{"formula": "Sc2Ni2Zn", "case": "slab cut parallel to the (010) plane, approximately 8 Å thick, indexed in the ordered unit cell, with Ir on the outermost Ni sites", "xc": "HISS", "calculated VBM–CBM gap [eV]": 0.00}
{"formula": "CdHg4Te5", "sg": "Imm2", "case": "(100) surface, 9.2 Å film", "xc": "HISS", "remark": "doubtful: the cells may differ in a second way, such as a distortion that only some of them made, so their differences needn't come from the stated change", "calculated VBM–CBM gap [eV]": 1.67, "measured": "bulk Hg0.8Cd0.2Te (alloy, F-43m): band gap = 0.16 eV (298 K, optical absorption)"}
{"formula": "SrAgTeF", "sg": "P4/nmm", "case": "(100) facet, t_film = 10.7 Å", "xc": "OFR2", "calculated VBM–CBM gap [eV]": 0.87}
{"formula": "BaPdP", "sg": "I4_1md", "case": "(100) facet, t_film = 8.7 Å", "xc": "HSE12", "calculated VBM–CBM gap [eV]": 0.00}
{"formula": "CaAu2Zn5", "sg": "Immm", "xc": "HISS", "calculated VBM–CBM gap [eV]": 0.00}
{"formula": "Mg2Hg4S2Te3Se", "sg": "P1", "xc": "HSE06 hybrid DFT", "calculated VBM–CBM gap [eV]": 0.86}
{"formula": "Ta6NbCo6", "sg": "R-3m", "case": "(10-11) facet, t_film = 12.6 Å", "xc": "HSEsol", "calculated VBM–CBM gap [eV]": 0.00}
{"formula": "Zr2Al3", "sg": "Fdd2", "case": "(100) facet, t_film = 11.9 Å", "xc": "HSE06 hybrid DFT", "calculated VBM–CBM gap [eV]": 0.00}
{"formula": "Y3Sc7", "case": "(100) film, about 8 Å thick ({110} on the underlying cubic axes), with Hf for the outermost Sc", "xc": "WC", "calculated VBM–CBM gap [eV]": 0.00}
{"formula": "KVCl6", "sg": "F-43m", "case": "(110) surface, 13.6 Å film", "xc": "HSE06 hybrid DFT", "calculated VBM–CBM gap [eV]": 2.00}
{"formula": "Rh4PtAl5", "sg": "P4/mmm", "case": "(110) facet, t_film = 6.2 Å", "xc": "BEEF-vdW", "calculated VBM–CBM gap [eV]": 0.00}
{"formula": "La2Pd2Al3GaGe2", "sg": "C2", "xc": "r2SCAN meta-GGA", "calculated VBM–CBM gap [eV]": 0.00}
{"formula": "WInO4", "sg": "Pmmm", "xc": "HSE06 hybrid DFT", "calculated VBM–CBM gap [eV]": 0.00}
{"formula": "Ti2TaRu3", "sg": "Cmmm", "case": "(010) facet, t_film = 13.0 Å", "xc": "DFT (PBEsol)", "calculated VBM–CBM gap [eV]": 0.00}
{"formula": "Ru3Pt2Ni", "sg": "P3m1", "case": "(11-20) facet, t_film = 8.1 Å", "xc": "HISS", "calculated VBM–CBM gap [eV]": 0.00}
{"formula": "CaAlSiH", "sg": "P3m1", "case": "(11-20) facet, t_film = 4.1 Å", "xc": "HSE12", "calculated VBM–CBM gap [eV]": 1.02}
{"formula": "TaWO4", "sg": "Pmn21", "case": "(100) surface, 8.3 Å film", "xc": "HSE06 hybrid DFT", "calculated VBM–CBM gap [eV]": 0.00}
{"formula": "Al3In5P8", "sg": "C2/m", "xc": "HSE06 hybrid DFT", "calculated VBM–CBM gap [eV]": 0.00}
{"formula": "PrCoGe", "sg": "P4/nmm", "xc": "HSE06 hybrid DFT", "calculated VBM–CBM gap [eV]": 0.00}
{"formula": "PtPd5", "sg": "C2/m", "xc": "DFT (PBEsol)", "calculated VBM–CBM gap [eV]": 0.00}
{"formula": "CuAgB2C8N8", "sg": "F-43m", "xc": "B1WC", "calculated VBM–CBM gap [eV]": 4.69}
{"formula": "Na2Cu2ZrS4", "sg": "C2/m", "case": "(001) facet, t_film = 13.0 Å", "xc": "HSE12s", "calculated VBM–CBM gap [eV]": 1.00}
{"formula": "SrMg5Se5S", "sg": "Cm", "xc": "HSE06 hybrid DFT", "calculated VBM–CBM gap [eV]": 3.14}
{"formula": "UBi2O6", "sg": "P-3m1", "case": "(11-20) surface, 5.8 Å film", "xc": "HSEsol", "calculated VBM–CBM gap [eV]": 3.53}